Simulation summary

VRhGa in P6̄2m | r²SCAN | electrons per atom (filled shells, V 3d): 3.8 | band centre from the Fermi level (filled shells, V 3d): -1.93 eV | electrons per atom (filled shells, Rh 4d): 8.3 | band centre from the Fermi level (filled shells, Rh 4d): -3.27 eV | electrons per atom (filled shells, Ga 4s): 1.1 | band centre from the Fermi level (filled shells, Ga 4s): -7.49 eV
CaCu₄Al₆ in P6̄m2 | r²SCAN | mean Bader basin volume (Ca): 13.9 Å³ | mean Bader basin volume (Cu): 23.5 Å³ | mean Bader basin volume (Al): 10.5 Å³
La6Sb3Se2S in C2/m | r2SCAN+rVV10 | colour CIELAB (L*): 61 | colour CIELAB (a*): -3 | colour CIELAB (b*): -4 | colour CIELAB (C*): 5
PbFe₂PaO₈ in I4̄m2 | HSE | sizes of the largest moments within atomic spheres (Fe): 3.60 μB
ReO₂Cl₃ in Pnnm | r2SCAN+rVV10 | volume: 20.5 Å³ per atom
ScMo in Imma | r²SCAN | bulk modulus: 107 GPa
K₂Cu₂GeBr₆ in C2/m | HSE | theoretical least direct gap: 2.70 eV | theoretical band gap with spin-orbit coupling: 2.51 eV
double perovskite La₂NiPtO₆ | r2SCAN+U | mean spins with what they induce (Ni): 2 μB
Rb₂AuNpO₆ in I4/mmm | r²SCAN | energy above hull: 21 meV/atom | cohesive energy: 4.55 eV/atom | density: 7.05 g/cm³ | formation energy with spin-orbit coupling: -1.966 eV/atom
Sc₂CrRh₉ in P4/mmm | r²SCAN | nearest neighbours (Cr–Rh): 2.65 Å | nearest neighbours (Rh–Rh): 2.65 Å | nearest neighbours (Sc–Rh): 2.72 Å
TaIr in Pmma | r²SCAN | plasma frequency: 5.34 eV | rms Fermi velocity: 4.99 ×10⁵ m/s | resistivity times mean free path: 9.15 ×10⁻¹⁶ Ω m² | lowest plasma frequency: 4.26 eV | highest plasma frequency: 6.33 eV | resistivity times mean free path along best axis: 6.55 ×10⁻¹⁶ Ω m²
CaCrTi(PO₄)₃ in R3c | r2SCAN+U | volume: 12.7 Å³ per atom